Simulation summary

amorphous InGaZnO4 of low density (5.24 g/cm³), O atom (neighbours Zn at 1.94 Å (which has 4 O), Zn at 1.96 Å (4 O), In at 2.00 Å (4 O); 3.72 Å from the defect) at an O vacancy (charge 0; the missing O was bonded to 1 In, 1 Ga and 1 Zn; nearest metals Zn at 1.7 Å, In at 1.7 Å, Ga at 2.8 Å, In at 3.1 Å and Ga at 3.3 Å), 1 eV broadening, energy scale calibrated to ZnO's measured peak
functional: r2SCAN with half a core hole
remark: not checked against measurements; a learned potential made the glass
O K-edge XANES peak height (absolute cross section, peak 1 of 2): 1.19 Mb
absolute height of the 2nd of 2 peaks in the oxygen K-edge absorption spectrum: 0.81 Mb